Simulation summary

Crystal & Symmetry & Case & Theory & Remark & Electron affinity χ [eV] \\
\hline
Mg2ZnSSe2 & Cmc21 & (100)-oriented surface, 12.3-Å-thick slab & HSE & - & 3.09 \\
NaYSSe & R3m & (11-20)-oriented surface, 4.0-Å-thick slab & vdW-DF3-opt2 & - & 3.04 \\
SrAuAs & P63/mmc & (11-20) surface, 8.9 Å film & HSE & - & 3.05 \\
Fr2TaOCl5 & I4mm & (100)-oriented surface, 3.5-Å-thick slab & SOGGA & - & 3.44 \\
ordered AgAlS0.5Se1.5 & C2 & (100)-oriented surface, 16.3-Å-thick slab & TASK & - & 3.76 \\
Na2TlAs & P21/m & (010)-oriented surface, 4.5-Å-thick slab & HISS+SOC & - & 1.93 \\
Ga3B2P3Sb2 & R3m & (11-20)-oriented surface, 5.6-Å-thick slab & HSE & - & 4.50 \\
Hf2Pt3S7Se3 & Cm & atomically thin sheet, 1 layer thick & rVV10 & doubtful & 4.94 \\
MgCuAs & P3m1 & (11-20)-oriented surface, 8.2-Å-thick slab & r²SCAN & - & 4.04 \\
arsenopyrite-type FeAsSe & - & (100)-oriented surface, 10.7-Å-thick slab & r²SCAN & - & 4.80 \\
In4AlN3P2 & R3m & (11-20)-oriented surface, 3.7-Å-thick slab & r²SCAN & - & 3.60 \\
CsNaPtAs2 & Cmcm & (100) surface, 13.6 Å film & HISS & - & 2.04 \\